DFT results

When the gas-phase reaction AlCl2(NHtBu) → AlCl2(NH2) + Me2C=CH2 is calculated with CCSD(T)//PBE0-D3(BJ) (remark: not checked against measurements), the reaction enthalpy change, ΔH_rxn (298 K) is 57.9 kJ mol⁻¹.
When the gas-phase silylation NbBr5 + SiH4 → Nb(SiH3)Br4 + HBr is calculated with ωB97M-V//ωB97X-D3(BJ) (remark: not checked against measurements), the enthalpy change from reactants to products at 298 K is 78.1 kJ mol⁻¹, the ΔrG(100 °C, 1 bar) is 73.1 kJ mol⁻¹, the ΔrG(200 °C, 1 bar) is 71.7 kJ mol⁻¹, the ΔrG(300 °C, 1 bar) is 70.2 kJ mol⁻¹ and the ΔrG(400 °C, 1 bar) is 68.6 kJ mol⁻¹.
When the bimolecular gas-phase exchange RhCl₃ + Si₂H₆ → RhHCl₂ + SiH₃SiH₂Cl is calculated with PW6B95-D3(BJ)//ωB97X-D3(BJ) (remark: not checked against measurements; a ground state's spin is unsure), the enthalpy change from reactants to products at 298 K is -101.6 kJ mol⁻¹.
When the gas-phase oxidative addition of CH₃OH to RhCl(CO)₂ to form RhH(CH₃O)Cl(CO)₂ is calculated with PW6B95-D3(BJ)//ωB97X-D3(BJ) (remark: the same calculation in ωB97M-V missed its lab check on transition metals' reaction enthalpies), the enthalpy change from reactants to products at 298 K is 41.6 kJ mol⁻¹.